When Cu<sub>3</sub>IrHf<sub>4</sub> (Pmmm) is calculated with r2SCAN, the N(E<sub>F</sub>) including spin-orbit coupling is 0.90 per eV per atom and the E<sub>coh</sub> (SOC) is 5.63 eV per atom.
When Au<sub>2</sub>CaBa (P6<sub>3</sub>/mmc) is calculated with r2SCAN, the N(E<sub>F</sub>) including spin-orbit coupling is 0.45 per eV per atom.
When NpU<sub>2</sub>Na<sub>3</sub>S<sub>6</sub> (C2/m) is calculated with r2SCAN, the N(E<sub>F</sub>) including spin-orbit coupling is 0.12 per eV per atom.
We ran r2SCAN+rVV10 on PtBa<sub>4</sub>SBr<sub>2</sub> (P2/m) and found that its N(E<sub>F</sub>) including spin-orbit coupling is 0.41 per eV per atom.
When TaZr<sub>3</sub>Hf<sub>2</sub>N<sub>6</sub> (C2/m) is calculated with r2SCAN, the N(E<sub>F</sub>) including spin-orbit coupling is 0.35 per eV per atom and the E<sub>coh</sub> (SOC) is 7.19 eV per atom.
We ran r2SCAN on Ti<sub>2</sub>HfAs (Cmcm) and found that its N(E<sub>F</sub>) including spin-orbit coupling is 0.59 per eV per atom.
When WMnRuGa (F-43m) is calculated with r2SCAN, the N(E<sub>F</sub>) including spin-orbit coupling is 0.14 per eV per atom.
We ran r2SCAN on Sc3Pt4 (R-3) and found that its N(E<sub>F</sub>) including spin-orbit coupling is 0.42 per eV per atom and its E<sub>coh</sub> (SOC) is 5.89 eV per atom.
When Cu<sub>3</sub>Pd<sub>4</sub>Ta (I4/mmm) is calculated with r2SCAN, the N(E<sub>F</sub>) including spin-orbit coupling is 0.46 per eV per atom.
When ZrIr2Zn (P4/mmm) is calculated with r2SCAN, the N(E<sub>F</sub>) including spin-orbit coupling is 0.40 per eV per atom and the E<sub>coh</sub> (SOC) is 5.64 eV per atom.
We ran r2SCAN on TaNi4Pd (F-43m) and found that its N(E<sub>F</sub>) including spin-orbit coupling is 0.54 per eV per atom.
We ran r2SCAN on InAuNiY (F-43m) and found that its N(E<sub>F</sub>) including spin-orbit coupling is 0.56 per eV per atom.
We ran r2SCAN+rVV10 on La<sub>5</sub>SbSe<sub>4</sub> (I4/mmm) and found that its N(E<sub>F</sub>) including spin-orbit coupling is 0.53 per eV per atom.
When Pt<sub>3</sub>Ti<sub>5</sub>O (P6<sub>3</sub>/mcm) is calculated with r2SCAN, the N(E<sub>F</sub>) including spin-orbit coupling is 0.78 per eV per atom and the E<sub>coh</sub> (SOC) is 6.00 eV per atom.
When Ga<sub>5</sub>ZnIr<sub>6</sub> (Immm) is calculated with r2SCAN, the N(E<sub>F</sub>) including spin-orbit coupling is 0.12 per eV per atom.
We ran r2SCAN on SnNb<sub>2</sub>Ta (P4/mmm) and found that its N(E<sub>F</sub>) including spin-orbit coupling is 0.71 per eV per atom.
We ran r2SCAN on Au<sub>4</sub>Ag<sub>4</sub>Pd (I4/mmm) and found that its N(E<sub>F</sub>) including spin-orbit coupling is 0.28 per eV per atom.
When PtTi<sub>6</sub>Sb<sub>2</sub> (P-62m) is calculated with r2SCAN, the N(E<sub>F</sub>) including spin-orbit coupling is 0.77 per eV per atom.
When AuRh<sub>2</sub>Ta (Pmmn) is calculated with r2SCAN, the N(E<sub>F</sub>) including spin-orbit coupling is 0.54 per eV per atom.
When RhPt3Sn2 (Pmc21) is calculated with r2SCAN, the N(E<sub>F</sub>) including spin-orbit coupling is 0.33 per eV per atom.
We ran r2SCAN on Fe4Rh3Ir (Pmmm) and found that its N(E<sub>F</sub>) including spin-orbit coupling is 0.77 per eV per atom and its E<sub>coh</sub> (SOC) is 5.28 eV per atom.
We ran r2SCAN on Al<sub>3</sub>Cu<sub>2</sub>FeZrHf<sub>2</sub> (Amm2) and found that its N(E<sub>F</sub>) including spin-orbit coupling is 0.69 per eV per atom and its E<sub>coh</sub> (SOC) is 4.93 eV per atom.
When Au<sub>2</sub>Pt<sub>5</sub>Hf (I4/mmm) is calculated with r2SCAN, the N(E<sub>F</sub>) including spin-orbit coupling is 0.57 per eV per atom.
We ran r2SCAN+rVV10 on Pa<sub>2</sub>H<sub>2</sub>SeS<sub>2</sub> (R-3m) and found that its N(E<sub>F</sub>) including spin-orbit coupling is 0.76 per eV per atom.
We ran r2SCAN on GaPt<sub>9</sub>Mg<sub>2</sub> (P4/mmm) and found that its N(E<sub>F</sub>) including spin-orbit coupling is 0.84 per eV per atom.
We ran r2SCAN on ZrGeSb (P4/nmm) and found that its N(E<sub>F</sub>) including spin-orbit coupling is 0.32 per eV per atom.
We ran r2SCAN on Mg4Ni5Bi4 (R3m) and found that its N(E<sub>F</sub>) including spin-orbit coupling is 0.49 per eV per atom.
When PbAgLi<sub>2</sub> (F-43m) is calculated with r2SCAN, the N(E<sub>F</sub>) including spin-orbit coupling is 0.26 per eV per atom.
When Pt<sub>6</sub>Mn<sub>2</sub>B (Fm-3m) is calculated with r2SCAN, the N(E<sub>F</sub>) including spin-orbit coupling is 0.38 per eV per atom and the E<sub>coh</sub> (SOC) is 5.34 eV per atom.
When NiAuZn4 (C2/m) is calculated with r2SCAN, the N(E<sub>F</sub>) including spin-orbit coupling is 0.33 per eV per atom.
We ran r2SCAN on Al<sub>3</sub>IrRhNiZr<sub>3</sub> (P-6) and found that its N(E<sub>F</sub>) including spin-orbit coupling is 0.46 per eV per atom and its E<sub>coh</sub> (SOC) is 5.74 eV per atom.
When PtLa<sub>3</sub>Ge<sub>2</sub> (Pnma) is calculated with r2SCAN, the N(E<sub>F</sub>) including spin-orbit coupling is 0.37 per eV per atom.